First-principles data

orthorhombic Ca2PF (Pmmn), (001) in-plane biaxial strain of +1% by MS1 => volume per atom 22.0 A^3/atom
tetragonal LaMnPb (P4/nmm) by PBEsol (remark: not the ground state) => mass density 8.570 g cm⁻³, ⟨d_NN⟩ 2.951 Å, unit cell dimension a 4.636 Å, cell parameter along the c axis 7.230 Å, mean distance between the lead site and the 4 closest atoms 2.814 Å
tetragonal Cs2K2OAt2 (I4/mmm) by PBEsol (remark: doubtful: two programs disagree under PBEsol) => Voigt-Reuss-Hill Poisson ratio ν_VRH 0.332
monoclinic ordered Sn0.25Ge0.75 (Cm) by PBEsol => volume per atom 25.6 A^3/atom
tetragonal FeAu2Rh (I-4m2), at 4 GPa by SevenNet-l3i5 (machine-learned potential) => frequency of the lowest Γ-point optical mode (negative values denote imaginary frequencies) 72.32 cm-1
monoclinic Hf3SnO8 (P2) by MACE-MPA-0 (machine-learned potential) => volume per atom 12.4 A^3/atom
orthorhombic Fe3PtMn2 (Cmmm) by PBEsol (remark: doubtful) => mass density 11.44 g cm⁻³, ⟨d_NN⟩ 2.466 Å, unit cell dimension a 3.556 Å, lattice parameter b 10.64 Å, cell parameter along the c axis 3.624 Å, mean distance between the manganese site and the 12 closest atoms 2.515 Å
ThOsH6 (R-3m), +3% biaxial strain in the (10-10) plane by MACE-MPA-0+D3(BJ) (machine-learned potential) => volume per atom 8.8 A^3/atom
Tl3H2F (Immm), at 1.5 GPa by PBEsol => mass density 10.11 g cm⁻³
rhombohedral Ti4MoV3C4 (R3m) by rev-vdW-DF2 => DOS within ~0.4 eV of E_F 0.852 states/eV per atom
orthorhombic PtPd2Cd (Cmmm) by SOGGA => volume per atom 15.4 A^3/atom
orthorhombic VCrPt4 (Pmmm), uniaxial [010] strain of +3% by r²SCAN (remark: doubtful) => DOS within ~0.2 eV of E_F 0.764 states/eV per atom, spin polarization around the Fermi energy 22.17 %, maximum atom-resolved spin moment 2.926 μB, strain energy per atom 7.362 meV/atom, axial stress under uniaxial loading (tensile positive) 5.462 GPa
cubic Cs2AgAlCl6 (Fm-3m) by PBEsol => total (electronic + ionic) dielectric constant 9.2
tetragonal Au4BP (P4/mmm) by r²SCAN => DOS within ~0.2 eV of E_F 0.419 states/eV per atom, intraband plasma frequency ω_p (isotropic average) 6.805 eV, basal-plane Drude plasma energy ħω_p 6.671 eV, c-axis unscreened plasma energy 7.066 eV, ⟨ρλ⟩ (orientational average) 9.105 10⁻¹⁶ Ω m², in-plane ρ_0 × λ (⊥ c) 9.243 10⁻¹⁶ Ω m²
orthorhombic RbLi2F3 (Immm) by PBEsol (remark: doubtful) => hole effective mass (harmonic mean over directions) 2.205 m_e
triclinic ZnPbSn2P3Sb (P1), +1% (100) biaxial strain, out-of-plane dimension fixed by r²SCAN (remark: without LO-TO splitting) => highest Γ-point phonon frequency 325 cm-1
tetragonal Rb2TeO4 (I4/mmm) by r²SCAN => enthalpy of formation -1.55 eV/atom
tetragonal CdNi2Ga (P4/mmm) by PBEsol => ⟨ρλ⟩ (orientational average) 8.069 10⁻¹⁶ Ω m², in-plane ρ_0 × λ (⊥ c) 7.668 10⁻¹⁶ Ω m², ρ_0λ along c 9.012 10⁻¹⁶ Ω m², Voigt-Reuss-Hill Poisson ratio ν_VRH 0.348, longitudinal sound speed in the polycrystalline material 4.779 km/s, polycrystalline transverse sound velocity 2.309 km/s
monoclinic AlNbO4 by PET-OMat-S+D3(BJ) (machine-learned potential) => volume per atom 12.0 A^3/atom
hexagonal YMnPb (P63/mmc) by MS-PBEl => net magnetic moment μ 1.27 μB per atom
rhombohedral Pb3SnS4 (R-3m), at 2 GPa by r²SCAN => theoretical E_g (direct) 0.225 eV
trigonal Si5C (P3m1), at 6 GPa by r²SCAN => unit cell dimension a 3.522 Å, cell parameter along the c axis 8.886 Å, mass density 2.651 g cm⁻³, ⟨d_NN⟩ 2.099 Å, shortest bond length from C to its first coordination sphere 1.895 Å, maximum first-shell bond length around carbon 2.103 Å
rhombohedral ordered Ge0.1Sn0.9 (R3m), (0001) in-plane biaxial strain of +3% by SevenNet-l3i5 (machine-learned potential) => volume per atom 35.8 A^3/atom
tetragonal Cu2SiO4 (I-42d), (001) in-plane biaxial strain of -0.8% by WC => DOS within ~0.4 eV of E_F 0.811 states/eV per atom, spin polarization around the Fermi energy -24.26 %, maximum atom-resolved spin moment 0.365 μB
cubic MgRuCuSn (F-43m) by BEEF-vdW => frequency of the lowest Γ-point optical mode (negative values denote imaginary frequencies) 112.4 cm-1
hexagonal ZrPdSi (P-62m) by vdW-DF3-opt2 (remark: doubtful: it includes the strain energy of another functional's geometry) => enthalpy of formation -0.97 eV/atom
rhombohedral BAl6P6As (R3m) by r²SCAN => frequency of the lowest Γ-point optical mode (negative values denote imaginary frequencies) 54.12 cm-1
triclinic LiS8 (P-1), at 4.5 GPa by SCAN+rVV10 => volume per atom 18.3 A^3/atom
HfSn2S4Se2 (Cm), +1.2% biaxial strain in the (001) plane by r²SCAN+D3(BJ) => maximum first-shell bond length around sulfur 2.701 Å, out-of-plane strain ε_⊥ for the (001) orientation -0.845 %
cubic MgHfPtZn (F-43m) by PBEsol+SOC => volume per atom 16.6 A^3/atom
orthorhombic TaRh2 (Cmmm), (001) in-plane biaxial strain of -1.6% by PET-OMAD-S (machine-learned potential) (remark: without LO-TO splitting) => highest Γ-point phonon frequency 234 cm-1
AgCuSi (F-43m) by PBEsol => elastic modulus C44 34.13 GPa, intraband plasma frequency ω_p (isotropic average) 8.742 eV, ⟨ρλ⟩ (orientational average) 7.179 10⁻¹⁶ Ω m², Voigt-Reuss-Hill Poisson ratio ν_VRH 0.381, longitudinal sound speed in the polycrystalline material 4.720 km/s, polycrystalline transverse sound velocity 2.072 km/s